Calculated properties

DFT-r2SCAN gives Y3Ir2 [P-3m1] an average Bader volume of Y of 16.4 Å³ and an average Bader volume of Ir of 34.3 Å³.

DFT-r2SCAN gives Sr3Ni2Zn2As4 [P-3m1] a magnetization of 0.026 T and a spin polarization at the Fermi level of -58 %.

r2SCAN+rVV10 gives C38H34N6 [P-1] an electron density-of-states effective mass of 2.5 m0, an effective DOS Nc (T = 300 K) of 1e+20 per cm³, an energy offset of the second conduction band from the first of 0.67 eV, an effective hole mass of 1.8 m0, a density-of-states mass md* for holes of 6.1 m0 and a VB effective density of states at 300 K of 3.7e+20 per cm³.

DFT-HSE06 gives Ca2PdInO6 [P21/c] a theoretical band gap in one spin channel of 2.95 eV.

DFT-r2SCAN predicts that SrCaPt2Ga4 [Amm2] has a C44 of 23.8 GPa, a C55 of 28.7 GPa and a C66 of 60.0 GPa.

DFT-r2SCAN predicts that NiAsTe [Pmn2_1] has a bare intraband plasma frequency ħω_p of 4.61 eV, a lowest principal unscreened plasma frequency of 4.16 eV, an energy of the lowest-lying plasmon of 6.23 eV, a solar absorptance αs (opaque) of 42 %, a luminous transmittance of a 10 nm thick film of 18 % and a hyperbolic bandwidth of 0.00 eV.

DFT-r2SCAN predicts that Ba2CuGeSi2 [Fmmm] has a C11 of 130 GPa, a C12 of 25.7 GPa, a C13 of 24.1 GPa, a C22 of 103 GPa, a C23 of 23.7 GPa and a C33 of 130 GPa.

DFT-r2SCAN gives SrFePu2N4 [Cmcm] a DOS at the Fermi level of 0.36 per eV per atom.